Simulation summary

Calculations on Mn on Ga's site next to a vacancy of N in wurtzite GaN (space group P63mc) (charge +3, spin 2, about Cs symmetry, nucleus: Ga with 4 N at 1.92 to 1.98 Å, 2.97 Å from the atom with the most spin, mean of 2 alike) with DFT-HSE06 (remark: the isotropic part lacks core polarization) yield an A<sub>iso</sub>(⁶⁹Ga) of 11.4 MHz and a ⁶⁹Ga anisotropic hyperfine parameter b (A∥ = a + 2b) of 1.22 MHz.
Calculations on gallium phosphide (GaP) (space group P6<sub>3</sub>mc, No. 186) (wurtzite structure, in tension along [0001], other stresses relaxed) with DFT-r2SCAN yield a dilatation at 1% applied strain in tension of 0.7 %, a dilatation at 2.5% applied strain in tension of 1.8 %, a dilatation at 5% applied strain in tension of 3.7 %, a dilatation at 7.5% applied strain in tension of 5.7 %, a dilatation at 10% applied strain in tension of 7.8 % and a dilatation at 12.5% applied strain in tension of 10.0 %.
With DD-PBE0 on HSE06 geometries, we obtain for a substitutional Nb impurity at the Si site (NbSi) in beta-silicon nitride (charge 0, spin 1/2, about Cs symmetry) a total spin population on the N atoms of 0.19 electrons, a total spin population on the Nb atoms of 0.72 electrons and a total spin population on the Si atoms of 0.09 electrons.
With PBEsol ΔSCF on r2SCAN+rVV10 geometries, we obtain for a Si atom (in ClH2Si; bonded to 2 H and Cl, and to As of the surface) of reacted SiH2Cl2 (split into ClH2Si (on As) and Cl (on Ga)) on clean In<sub>0.5</sub>Ga<sub>0.5</sub>As(110) surface (coverage 0.69 per nm²) (remark: its lab check passed, but had no case like this; the alloy is an ordered stand-in; other products may be lower) a BE(Si 2p3/2) relative to E<sub>vac</sub> of the surface prior to adsorption (single-line experimental calibration) of 106.15 eV.
Calculations on an O atom (bonded to 3 Ga; to 2 Ga without the defect; 3.09 Å from the defect) at interstitial H (charge -1; as a hydroxyl; nearest metals Ga at 2.4 Å, Ga at 2.5 Å, Ga at 2.8 Å, Ga at 3.0 Å and Ga at 3.0 Å) in amorphous Ga<sub>2</sub>O<sub>3</sub> (a-Ga<sub>2</sub>O<sub>3</sub>) with LAK on r2SCAN geometries (remark: such values missed their lab check; a learned potential made the glass; metals trap two of the electrons; includes a lasting rearrangement of the glass) yield a nuclear quadrupole coupling constant C_Q of ¹⁷O of 6.03 MHz.
Calculations on Pd on Al's site in α-Al2O3 (space group R-3c) (charge -1, spin 1, about C3 symmetry, nucleus: Al with 6 O at 1.81 to 1.99 Å, 3.56 Å from the atom with the most spin, mean of 3 alike) with PBEsol on HSE06 geometries yield a ²⁷Al quadrupolar coupling constant of -4.20 MHz and a ∫(ρ↑ − ρ↓) dV over the atom's Voronoi cell of 0.003 electrons.
Calculations on the reaction AlCH3(g) + H* → AlH(CH3)* (insertion in a surface bond) at a surface C atom at a step's edge on H-covered 4H-SiC(0001) with bilayer steps (2.62 nm² cell) with rev-vdW-DF2//r2SCAN+rVV10 (remark: not checked against measurements; a barrierless path may exist) yield a transition-state energy relative to the adsorbed state of 1.21 eV, an E<sub>TS</sub> relative to separated reactants of 0.93 eV, a reverse barrier of 2.11 eV and an overall barrier height, largest energy difference between any state and a later, higher one of 1.21 eV.
With harmonic transition-state theory on r2SCAN+rVV10//rev-vdW-DF2, we obtain for the reaction Al(CH3CH(CH2)CH3)(Me-amd)* → Al(Me-amd)* + CH3CH(CH2)CH3* on Al/Cu-terminated θ-CuAl2(101) (Me-amd: N,N'-dimethylacetamidinate) (remark: the same calculation in rev-vdW-DF2 missed its lab check on barriers) a base-10 logarithm of the forward reaction rate constant in s⁻¹ at 200 °C of 6.7, a base-10 logarithm of the forward reaction rate constant in s⁻¹ at 300 °C of 7.9, a base-10 logarithm of the forward reaction rate constant in s⁻¹ at 400 °C of 8.7 and a log10 of the reverse reaction rate per site in s⁻¹ at unit coverages and 300 °C of 8.4.